DFT results

bare Ta(110), surface Ta atom (bonded to 2 H and 10 Ta, and to Si of the adsorbate; 0.1 Å above the adsorbate-free surface's top heavy atom; one of 2 alike) beside reacted trisilylamine (split into H3NSi3 (on Ta) and 6 × H (on Ta)), coverage 0.81 per nm²
functional: r2SCAN+rVV10
remark: other products may be lower
smallest bonded Ta–H distance: 1.99 Å
longest Ta–H bond length: 2.00 Å
shortest Ta–Ta bond length: 2.78 Å
maximum bond distance r_max(Ta–Ta): 3.46 Å
substrate–adsorbate bond distance d(Ta–Si): 2.52 Å